Calculations on a carbon atom occupying a tellurium lattice site in rhombohedral bismuth telluride (on the 6c site with 3 Bi + 2 Te neighbours at a mean 3.36 Å) with DFT-HSE06 (remark: this charge state isn't settled) yield a distance from the C atom to its nearest neighbour, Bi (charge -2) of 2.25 Å and a displacement of the C atom from the lattice site (charge -2) of 0.71 Å.